DFT results

## HfB2 (P6/mmm), AlB2-type crystal, [10-10] tensile test, cell otherwise free to relax
r²SCAN results
length of the most stretched B–B bond at 11.3% tensile strain: 2.173 Å
length of the most stretched B–B bond at 12.5% tensile strain: 2.232 Å
length of the most stretched B–B bond at 13.8% tensile strain: 2.292 Å
length of the most stretched B–B bond at 15% tensile strain: 2.352 Å